Computed values

SOGGA predicts that trigonal CoIn4Cu5 (P3m1) has a magnetic moment of 0.13 μ_B/atom.

PET-OMat-S (machine-learned potential) predicts that cubic Sc3FeIn (Pm-3m) has a Voigt–Reuss–Hill shear modulus of 23.30 GPa, an isotropic Young's modulus in the Voigt–Reuss–Hill (VRH) scheme of 62.34 GPa, a C11 of 102.6 GPa, a C12 of 44.85 GPa, a C44 of 20.16 GPa and a Poisson's ratio (Voigt–Reuss–Hill average) of 0.338.

PBEsol predicts that Au2SnSb (Imma) (remark: doubtful: the k-mesh, or the interpolation on it, may be too coarse) has a DOS within ~0.4 eV of EF of 0.425 states/eV per atom and a ΔE relative to the R-3m configuration of 1.599 meV atom⁻¹.

GW (G0W0 from r²SCAN) predicts that triclinic C12H10Br2ZnN2O4 (P-1) has a calculated VBM–CBM gap of 4.52 eV.

PBEsol predicts that monoclinic Sc2In2P3F3 (C2) has a harmonic mean of the directional hole effective masses of 1.244 m_0.

r2SCAN gives orthorhombic VFeIr2 (Pmmm) (remark: doubtful) a cell volume per atom of 13.5 A^3/atom.

PBEsol+U predicts that LaMnSbO6 (P312) (+1% biaxial strain in the (0001) plane) has a magnetic moment of 0.33 μ_B/atom.

OFR2 gives tetragonal MnIr4Al5 (P4/mmm) (remark: doubtful: it includes the strain energy of another functional's geometry) an E_f of -0.82 eV/atom.